DFT results

PBEsol predicts that Mg5HgS4Se2 (#156) (-3% biaxial strain in the (11-20) plane) has a harmonic mean of the directional hole effective masses of 0.462 m_0, a 50th-percentile optical transition energy of 6.002 eV, an E(ε) − E(0) of 8.357 meV per atom and an avg. in-plane stress (+ = tension) of -1.675 GPa.
HSE06 gives YScCSe (#186) a formation enthalpy of -1.4 eV per atom.
r2SCAN+D3(BJ)-ATM gives α-magnesium pyrovanadate (-3% uniaxial strain along [010]) a theoretical bandgap energy of 3.6 eV.
PET-OMat-S (machine-learned potential) predicts that Ba3Hf2S7 (#139) has an incompressibility of 62 GPa.
r2SCAN+D3(BJ) gives Ta2Re2S7Te (#156) a DOS within ~0.4 eV of EF of 0.633 states/eV per atom.
SCAN predicts that TiP-type HfAs has an average volume per atom of 19 Å³ per atom.
r2SCAN gives LiNbPtZn (#216) an elastic constant C44 of 121.8 GPa, an isotropic Poisson ratio (VRH) of 0.298, a longitudinal sound velocity vl (polycrystalline) of 5.048 km s⁻¹, an aggregate shear-wave velocity VS of 2.707 km s⁻¹ and a Debye characteristic temperature from elastic data of 368.8 K.
LAK predicts that Lu3HfN4 (#65) has a DOS within ~0.2 eV of EF of 0.124 states/eV per atom.
PBEsol gives W2Se (#12) a ρ of 14.06 g/cc, a mean NN distance of 2.612 Å, an a-axis length of 13.00 Å, a b lattice parameter of 3.197 Å, a unit-cell parameter c of 10.15 Å and a lattice parameter β (conventional cell) of 90.93 degrees.
HSE06 gives MgIn2O4 (Cmce) a theoretical min. direct gap of 2.264 eV.
HSE06 predicts that AmBr3 (P63/m) has a magnetic moment of 1.5 μ_B/atom.
r2SCAN gives Fr2AgCl6 (#225) (at 1.5 GPa) a DOS within ~0.2 eV of EF of 0.474 states/eV per atom.
In the lab, unstrained Ta2O5 (phase not stated) shows a refractive index of 2.28 (at 400 nm). HSE06+BSE gives tantalum(V) oxide (#12) (-2.25% biaxial strain in the (010) plane) a lowest direct exciton binding energy of 0.715 eV, an excitation energy of the lowest-lying bright excitonic state of 4.138 eV and a refractive index n at 589 nm with electron-hole interaction of 2.080.
PBEsol predicts that TaWRhNi5 (#38) (remark: without LO-TO splitting) has a maximum zone-center phonon frequency (no LO-TO splitting) of 290 cm⁻¹.
LDA gives YHfTaO6 (#163) an average volume per atom of 13 Å³ per atom.
LDA predicts that Ru11Si5 (Pm-3m) (on the lattice of Fe11Si5) has a DOS within ~0.4 eV of EF of 0.732 states/eV per atom.